First-principles data

crystal	symmetry	system	functional	remark	heat of formation [eV atom⁻¹]	experiment
Co2 Cu1 Fe2 Ga2 Ni1	No. 115	-	SevenNet-l3i5 (machine-learned potential)	-	-0.2	-
Ag4PtAu	P-3m1	3 + 3 superlattice	PET-MAD-S 1.6 (machine-learned potential)	-	0.0	-
La2AgPb	Fm-3m	-	r²SCAN	-	-0.5	-
TiPtPdAu	I-4m2	-	SevenNet-l3i5 (machine-learned potential)	-	-0.7	-
B1 Ru1 Y2 Zn1	No. 123	-	r2SCAN-L	doubtful: it includes the strain energy of another functional's geometry	-0.3	-
C1 Zn2	No. 225	-	r²SCAN	-	0.6	-
Au1 Ca1 Zn1	No. 62	-	HSE	-	-0.6	-
Mn2Rh2Co2AlGa	P-4m2	1 + 1 superlattice	SevenNet-l3i5 (machine-learned potential)	-	-0.5	-
P2 Ru3	No. 164	-	r²SCAN	-	-0.6	-
Co2 Nb1 Ta2 Ti2 W1	No. 115	superlattice with a 1 + 1 repeat	r²SCAN	-	0.0	-
Ag1 Cs1 F5 K1	No. 47	superlattice with a 1 + 1 repeat	r²SCAN	-	-2.2	-
Al2 In1 P1 Sb2	No. 44	-	rSCAN	doubtful: it includes the strain energy of another functional's geometry	-0.4	-
A15 Mo$_{3}$Pt	No. 223	-	LDA	doubtful: it includes the strain energy of another functional's geometry	-0.1	-
As2 Hf1 Mn2	No. 139	-	OFR2	doubtful: it includes the strain energy of another functional's geometry	-0.3	-
PbZnSbF	P4/nmm	-	r²SCAN	-	-1.0	-
Hf1 S4 W1	No. 35	-	rev-vdW-DF2	-	-1.1	-
ordered Si$_{0.5}$Ge$_{0.5}$S$_{2}$	No. 164	superlattice with a 1 + 1 repeat	r2SCAN+D3(BJ)	-	-0.5	-
O2 Sc4 Ti1 Zr1	No. 187	superlattice with a 1 + 1 repeat	r²SCAN	-	-1.6	-
Al2 Au2 Ba1	No. 129	-	MACE-MPA-0 (machine-learned potential)	-	-0.6	-
Ca2SnPbAsP	P4mm	1 + 1 superlattice	HSE	-	-0.7	-
BaSrFe2Co2P4	C222	2 + 2 superlattice	GGA-PBEsol	-	-0.9	-
Au1 B4 Mg1	No. 191	superlattice with a 2 + 2 repeat	HSE	doubtful: it includes the strain energy of another functional's geometry	0.3	-
In3GaTeSeS2	Pm	1 + 1 superlattice	PBEsol+D3	doubtful: it includes the strain energy of another functional's geometry	-0.5	-
Co2 Fe1 Pd3 Pt2	No. 107	superlattice with a 1 + 1 repeat	LDA	doubtful: it includes the strain energy of another functional's geometry	0.0	-
cadmium germanium diphosphide	No. 160	-	AM05	doubtful: it includes the strain energy of another functional's geometry	0.1	CdGeP2 (I-42d): formation enthalpy -97.2 kJ/mol
Ba1 Ge2 Ni2 Si2 Sr1 Zn2	No. 21	superlattice with a 1 + 1 repeat	PET-OMat-S (machine-learned potential)	-	-0.4	-
Pu1 Sn2	No. 191	-	r²SCAN	-	-0.3	-
C1 N2 Zr4	No. 119	-	rev-vdW-DF2	doubtful: it includes the strain energy of another functional's geometry	-1.5	-
Al2 Mg1 Se4	No. 82	-	GGA-PBEsol	-	-1.0	-
Al3 Co1 Ni2 Ru2	No. 160	-	LDA	doubtful: it includes the strain energy of another functional's geometry	-0.5	-
P1 Se2 Ti2	-	2D sheet	LDA	doubtful: it includes the strain energy of another functional's geometry	-1.2	-
Hf4 Ni1	No. 139	-	r²SCAN	-	-0.1	-